First-principles data

DFT-r2SCAN gives tetragonal Sc2MgAl (P4/mmm) a real relative permittivity (n² − k²) at 633 nm of -3.9 and an imaginary part of the dielectric function at 633 nm of 22.
DFT-r2SCAN gives rhombohedral TaNb(PO4)3 (R3c) an average QTAIM atomic volume of Ta of 9.0 Å³, an average QTAIM atomic volume of Nb of 10.3 Å³, an average QTAIM atomic volume of P of 2.8 Å³ and an average QTAIM atomic volume of O of 16.5 Å³.
DFT-r2SCAN gives orthorhombic LiYbAs (Pnma) a mean atomic volume of 19.9 Å^3/atom.
DFT-r2SCAN gives orthorhombic Hf5Ir6Zn (Immm) an absorptive part of the interband relative permittivity at 3 eV of 17 and an absorptive part of the interband relative permittivity at 5 eV of 14.